Simulation summary

| Crystal | Method | Result |
|---|---|---|
| InSb(100) with a NaH(100) overlayer, fit 2 | r2SCAN+rVV10 | W_sep 0.429 J m⁻²; shortest nearest-neighbor distance across the interface 2.02 Å; interface dipole -1.63 eV |
| ScSe(100) with a TbHg(110) overlayer | r2SCAN+rVV10 | W_sep 1.28 J m⁻²; shortest nearest-neighbor distance across the interface 2.88 Å; contact potential across the interface 0.697 eV |